DFT results

H-covered Si(001)-2×1, band of the bend of SiH bonded to B and two Si (mixed with the wag of BH2 bonded to two Si; the lower in wavenumber of 2 such; one mode per cell) at the reacting site after the step BH3(g) + H* → BH2* + H2(g) (at a surface Si atom), 2.4 nm² cell
functional: GGA-PBEsol
remark: not checked against measurements; the product may have lower forms; rough, from few k-points
in-plane infrared intensity Ix + Iy per cell: 26 km/mol

α-cristobalite SiO2(101) with a single-silanol density of 4.9 nm⁻², band of the rock of CH3 bonded to N (mixed with the bend of CH bonded to two C and Hf; the 3rd highest in wavenumber of 3 such; 4 modes per cell) at the reacting site after the step O-H* + HfCp(NMe2)3 → O-Hf(C5H5)(NMe2)2* + HNMe2, cell area 1.6 nm²
functional: rev-vdW-DF2
remark: not checked against measurements; the product may have lower forms
IIR per cell (E ⊥ surface): 17 km/mol

β-Si3N4(0001) with 6.0 NH2/nm² and 6.0 NH/nm², band of the Si-N stretch of NH2 bonded to Hf and Si (mixed with the motion of the slab's own bonds; one mode per cell) at the reacting site after the step N-H* + Hf(NEtMe)4 → N-Hf(NEtMe)3* + HNEtMe, cell area 1.5 nm²
functional: r²SCAN+rVV10
remark: not checked against measurements; the product may have lower forms
IIR per cell (E ⊥ surface): 52 km/mol

hydroxylated α-Al2O3(0001), with 15.3 bridging OH per nm², band of the Al-O stretch of OH bonded to two Al (the lower in wavenumber of 2 such; 2 modes per cell) at the reacting site after the step O-H* + MoOCl4 → O-MoOCl3* + HCl, 1.4 nm² cell
functional: r²SCAN+rVV10
remark: not checked against measurements; the product may have lower forms; less sure, as it couples to atoms that were held
IIR per cell (E ⊥ surface): 4.7 km/mol

Ge(100)-(2×1) surface made up of H–Ge–Ge–OH dimers with all OH groups on one side of the row, band of the bend of GeH bonded to three Ge (2 modes per cell) at the reacting site after the step O-H* + MoO2Cl2 → O-MoO2Cl* + HCl, cell area 1.3 nm²
functional: r²SCAN+rVV10
remark: not checked against measurements; this method's intensities are noisy on Si and Ge, and weak ones by twofold or more; the product may have lower forms
IIR per cell (E ⊥ surface): 0.3 km/mol